Sn2Ag2La (P21/m, No. 11) was studied in r2SCAN meta-GGA, where its lanthanum 5d occupation number per atom equals 2.1, its DOS-weighted average of E − E_F over occupied La 5d states equals -2.04 eV, its lanthanum 4f occupation number per atom equals 0.2, its DOS-weighted average of E − E_F over occupied La 4f states equals -1.32 eV, its silver 4d occupation number per atom equals 9.8 and its DOS-weighted average of E − E_F over occupied Ag 4d states equals -5.26 eV.

BaMg12 (I4/mmm) was studied in r2SCAN meta-GGA, where its barium 5p occupation number per atom equals 6.0 and its DOS-weighted average of E − E_F over occupied Ba 5p states equals -13.68 eV.